Formula; Space group; System; Theory; Remark; Result
Ru; P63/mmc; free-standing 2.99 nm thick (0001) film, 14 atomic layers; PBEsol on rescaled r2SCAN geometries; this method missed its lab check on elements' work functions; workfunction ϕ 5.14 eV
Cl-covered Mo(321) surface (atomic Cl adlayer); -; 1.11 nm² surface supercell; rev-vdW-DF2; -; "electron work function at a surface coverage of 0.9 nm⁻² 4.62 eV; average net Bader charge on each adsorbate at 0.9 nm^-2 -0.59 e; electron work function at a surface coverage of 3.6 nm⁻² 4.87 eV; average net Bader charge on each adsorbate at 3.6 nm^-2 -0.59 e; electron work function at a surface coverage of 5.4 nm⁻² 4.79 eV; average net Bader charge on each adsorbate at 5.4 nm^-2 -0.59 e"
iridium; Fm-3m; freestanding 0.67-nm-thick (111)-oriented thin film, slab of 3 atomic layers, ordered F adlayer (7.8 atoms/nm²) on the top surface; r2SCAN; this method missed its lab check on elements' work functions; work function Φ averaged over both faces 6.41 eV
copper; Fm-3m; freestanding 0.76-nm-thick (110)-oriented thin film, slab of 6 atomic layers, ordered Cl adlayer (5.5 atoms/nm²) on the top surface; PBEsol on rescaled r2SCAN geometries; this method missed its lab check on elements' work functions; work function Φ averaged over both faces 5.06 eV